Task: estimate the PET-OMat-S (machine-learned potential) result for MnCo3 (Pmmm).
Answer: B0 103 GPa

Q: What does GGA-PBEsol give for zinc-blende ZnSe(110) (12.0 Å thick film)?
A: The mean nearest-neighbour distance is 2.405 angstrom, the z_max − z_min of the slab's atomic positions is 10.33 angstrom and the minimum nearest-neighbour distance is 2.381 angstrom.

Task: estimate the PBE0@PBE result for the (111) surface of Na2Te (Fm-3m) (4.1 Å film).
Answer: valence band maximum below the vacuum level 5.1 eV

Q: What does SCAN give for tetragonal scheelite VBiO₄(001) (11.6 Å thick film)?
A: The calculated E_gap is 2.4 eV.

Task: estimate the GGA-PBEsol result for CdPbTe₂ (R3̄m).
Answer: electronic density of states near the Fermi level (within about 0.2 eV) 0.137 states/eV per atom

Q: What does r2SCAN+D3(BJ) give for a 2D form of Hf₃S₅Se (R3) (2 layers thick)?
A: The valence band maximum below the vacuum level is 6.5 eV.

Q: What does GGA-PBEsol give for NbTaAsP(010) (Imm2) (6.8 Å thick film)?
A: The WF is 4.7 eV.

Q: What does HSE06 give for a sheet of GeCrTe3 (R-3) (2 layers)?
A: The E_vac − E_CBM is 4.4 eV.

Q: What does HSE06 give for a 2D form of GaIn₃SeS₃ (remark: doubtful: it includes the strain energy of another functional's geometry)?
A: The alloy formation energy referenced to the corresponding In₃GaSe₄ and In₃GaS₄ sheets is 0.365 meV/atom.

Q: What does GGA-PBEsol give for fcc Au(111) (11.8 Å thick film)?
A: The surface formation energy is 1.0 J/m².
In experiments on Au (fcc, Fm-3m), the mean surface energy is 1.4 J/m² (solid surface tension).

Q: What does GGA-PBE give for HfN(101̄0) (P6₃/mmc) (13.6 Å thick film)?
A: The surface formation energy is 2.1 J/m².

Task: estimate the AM05 result for fluorite-type Sn₂Pt(111) (14.9 Å thick film) (remark: doubtful: it includes the strain energy of another functional's geometry).
Answer: surface formation energy 0.6 J/m²